Calculated properties

Task: estimate the rSCAN result for an isolated sheet of SrBi₂O₄ (remark: doubtful: it includes the strain energy of another functional's geometry).
Answer: enthalpy of formation -1.87 eV atom⁻¹

Q: What does PBE+D3(BJ) give for a neutral Ti interstitial in 1T-TiS2 (P-3m1) (under +3% of biaxial strain in the (0001) plane, 27-atom cell)?
A: The density of electronic states g(E) within roughly 0.4 eV on either side of the Fermi level is 0.480 states/eV per atom.

Q: What does r2SCAN give for S-site As in zinc-blende ZnS (F4̄3m) (1 in 16)?
A: The energy of substitution is 2.82 eV.

Q: What does PBE give for Li₂TaSbO₆ (R3̄)?
A: The lattice parameter a is 5.214 Å, the lattice parameter c is 13.77 Å, the ρ_calc is 6.343 g/cm3, the ⟨dNN⟩ is 1.982 Å and the shortest nearest-neighbor distance is 1.977 Å.

Q: What does AM05 give for neutral antisite Nb on the Cu sublattice in Nb₂CuAl (Pmmm) (32-atom cell, from the pure elements) (remark: doubtful: it includes the strain energy of another functional's geometry)?
A: The ΔEf is 0.29 eV.

Task: estimate the PBE result for TiGe₂ (010) (Immm) (3.5 Å film) (remark: doubtful).
Answer: density of electronic states g(E) within roughly 0.2 eV on either side of the Fermi level 0.229 states/eV per atom

Task: estimate the PBE+D3(BJ) result for an isolated sheet of NbWS₄ (Cm) (2 layers).
Answer: ⟨dNN⟩ 2.419 Å, thickness between the outermost atoms 9.075 Å and average interlayer distance d 5.918 Å

Task: estimate the optB88-vdW result for NaS₂ (110) (I4̄2d) (10.3 Å film).
Answer: conduction band minimum below the vacuum level 3.64 eV

Task: estimate the MACE-MPA-0 (machine-learned potential) result for ZrTiO4 (I41md).
Answer: enthalpy of formation -3.30 eV atom⁻¹
Experiment gives ZrTiO4 (Pbcn) a formation enthalpy of -2024.1 kJ/mol (298 K).

Task: estimate the TPSS result for W₃Au (Fm3̄m).
Answer: atomic volume 16.4 Å³ per atom

Task: estimate the r2SCAN result for Hf-site Sc in C14 HfAl₂ (1 in 12).
Answer: lattice parameter a 5.232 Å, lattice parameter c 8.678 Å, mean dopant–neighbour distance over the 16 closest atoms 3.125 Å and change in average atomic volume 0.357 %

Q: What does PBE give for ordered W₀.₅Mo₀.₅ (010) (Cmmm) (6.7 Å film)?
A: The γ_surf is 3.15 J/m^2.

Q: What does LDA give for a neutral vacant Cl site (next to 2 Br, 4 Cl, 4 Cs and 4 Rb) in Cs₂Rb₂Cl₃Br (Pmm2) (under +0.8% of biaxial strain in the (100) plane ({110} on the underlying tetragonal axes), 32-atom cell, from the pure elements) (remark: doubtful: it includes the strain energy of another functional's geometry)?
A: The ΔEf is 5.46 eV.

Task: estimate the PET-OMat-S (machine-learned potential) result for L12-ordered CoPd₃ (111) (4.5 Å film).
Answer: γ_surf 1.40 J/m^2

Task: estimate the HSE06@PBE result for CdHgZnTe₃ (010) (Imm2) (6.7 Å film).
Answer: calculated band gap 1.87 eV

Task: estimate the r2SCAN+rVV10 result for ordered Ge₀.₅Si₀.₅O₂ (110) (I4₁md) (6.5 Å film).
Answer: calculated direct gap Eg,dir 3.808 eV

Q: What does PW91 give for a neutral Ga-on-N antisite in wurtzite GaN (P63mc) (under +0.75% of biaxial strain in the (0001) plane, 36-atom cell) (remark: doubtful: the moment doesn't fit the electron count, so bands are partly filled on this k-mesh)?
A: The net spin magnetisation per cell is 1.894 μB and the largest atomic spin magnetic moment is 0.331 μB.

Q: What does PBEsol give for AgTlSe₂ (112̄0) (R3m) (6.5 Å film)?
A: The ionization energy is 5.28 eV.

Task: estimate the PET-OMat-S (machine-learned potential) result for ordered Sc₀.₅In₀.₅N (P2/m).
Answer: bulk modulus 178 GPa

Task: estimate the WC result for the (001) surface of FeS (Pnma) (5.6 Å film) (remark: doubtful).
Answer: work function Φ 5.24 eV

Q: What does PBEsol give for a slab cut parallel to the (100) plane of PtSi (about 11 Å thick)?
A: The lattice parameter a is 3.605 Å, the unit cell dimension b is 5.911 Å, the ⟨dNN⟩ is 2.396 Å and the thickness between the outermost atoms is 10.18 Å.

Q: What does LDA give for a sheet of In2SeS (R3m) (3 layers) (remark: doubtful)?
A: The conduction band minimum below the vacuum level is 4.72 eV.

Q: What does r2SCAN give for MoN (112̄0) (P6₃/mmc) (5.6 Å film)?
A: The γ_surf is 2.46 J/m^2.

Task: estimate the HSE06@PBE result for MgSiO₃ (C2/m).
Answer: calculated direct gap Eg,dir 6.810 eV
As measured, MgSiO3 (enstatite, Pbca) has a band gap of 8.8 eV (300 K, normal-incidence specular reflectance).

Q: What does LDA give for PbCdSnTe₃ (P3m1)?
A: The density of electronic states g(E) within roughly 0.4 eV on either side of the Fermi level is 0.236 states/eV per atom.

Q: What does PBEsol give for O-site F (site 4 of 4) in SrLiFeO₃ (P2/m) (16.7% F)?
A: The density of electronic states g(E) within roughly 0.4 eV on either side of the Fermi level is 0.355 states/eV per atom, the net spin magnetisation per cell is 5 μB and the largest atomic spin magnetic moment is 2.249 μB.

Task: estimate the PBE result for the (11-20) surface of Cd5S3Se2 (R3m) (6.4 Å film).
Answer: conduction band minimum below the vacuum level 4.18 eV

Task: estimate the PBE result for BaSrLiReO₆ (F4̄3m).
Answer: conduction-band effective mass 0.98 m_0

Q: What does PET-OMat-S (machine-learned potential) give for LuLa (112̄0) (P6̄m2) (7.1 Å film)?
A: The γ_surf is 0.77 J/m^2.

Task: estimate the PBEsol result for Ga2NP (P3m1).
Answer: lattice parameter a 3.502 Å, lattice parameter c 5.844 Å, ρ_calc 4.933 g/cm3, ⟨dNN⟩ 2.064 Å and nearest-neighbor distance averaged over Ga atoms 2.024 Å

Q: What does r2SCAN+D3(BJ) give for an isolated sheet of TiPt₂S₂Se₄ (Cm) (1 layer)?
A: The ⟨dNN⟩ is 2.437 Å, the thickness between the outermost atoms is 3.155 Å, the lattice parameter a is 3.590 Å and the unit cell dimension b is 18.16 Å.

Q: What does PBE+D3(BJ) give for an isolated sheet of Hf₂ZrS₆ (C2/m) (2 layers) (remark: doubtful)?
A: The conduction-band effective mass is 0.46 m_0.